ZrTeSe2S2 in P-1 was studied in HSE06+D3(BJ), where its calculated minimum direct band gap equals 1.140 eV.
orthorhombic ordered Mg<sub>0.25</sub>Cd<sub>0.75</sub>O in No. 47 was studied in MACE-MPA-0 (machine-learned potential) (remark: without LO-TO splitting), where its highest Γ-point phonon frequency equals 465 cm^-1.
Within PBEsol, NiCuSb2 in P-3m1 is found to have a C<sub>13</sub> of 71.02 GPa, a C<sub>33</sub> of 174.8 GPa, a C<sub>44</sub> of 49.32 GPa, a Poisson's ratio ν<sub>H</sub> in the Hill approximation of 0.321, an aggregate compressional wave velocity V<sub>P</sub> of 4.447 km/s and a transverse sound velocity v<sub>t</sub> of the polycrystalline aggregate of 2.281 km/s.
orthorhombic Ag<sub>3</sub>Zn<sub>5</sub> in No. 65 was studied in MACE-MPA-0 (machine-learned potential) (remark: doubtful: it relaxed to a cell whose proportions differ from the given one's by over 8%), where its G<sub>H</sub> equals 20.53 GPa, its Young's modulus (Voigt–Reuss–Hill average) equals 56.53 GPa, its Poisson's ratio ν<sub>H</sub> in the Hill approximation equals 0.377, its aggregate compressional wave velocity V<sub>P</sub> equals 3.482 km/s, its transverse sound velocity v<sub>t</sub> of the polycrystalline aggregate equals 1.549 km/s and its Debye temperature from elastic constants equals 207.5 K.